DFT results

Within rev-vdW-DF2, the band of the O-H stretch of hydrogen-bonded OH bonded to Si (one mode per cell) at the reacting site before the step O-MoCl3(OH)* + H2O → O-MoCl2(OH)2* + HCl (earlier: MoCl5 binds at O-H and loses Cl as HCl, then H2O replaces the grafted group's Cl with OH, releasing HCl) on α-cristobalite SiO2(101) slab bearing 4.9 single silanols (≡Si-OH) per square nanometer of surface (simulation cell of 1.6 nm²) (remark: not checked against measurements) is found to have an infrared intensity (per cell, field normal to the surface) of 130 km/mol.